First-principles data

At the HSE06-D3(BJ)//r²SCAN+rVV10 level, the reaction O-H* + RuCpEt(CO)2 → O-RuEt(CO)2* + CpH (RuCpEt(CO)2 = dicarbonyl(cyclopentadienyl)(ethyl)ruthenium) at a full inhibitor layer of bis(dimethylamino)dimethylsilane (bound by SiMe2(NMe2)2 + H* → SiC4H12N* + C2H7N; 0.7 per nm²) on methylated amorphous SiO2 (a model of SiOCH), with 2.8 Si-CH3 and 1.4 OH per nm² (1.45 nm² cell) (remark: not checked against measurements; one patch of a glass that a learned potential made; the slab may have a lower form) shows a ΔE‡ relative to the separated reactants of 1.17 eV, a surface reaction barrier starting from the adsorbed state of 1.89 eV, a TS energy on the inhibited surface relative to that on the uninhibited surface, each at its best site of 0.64 eV, a reaction energy from the separated reactants to the adsorbed products of 0.85 eV and a reaction energy from the separated reactants to the separated products of 1.72 eV.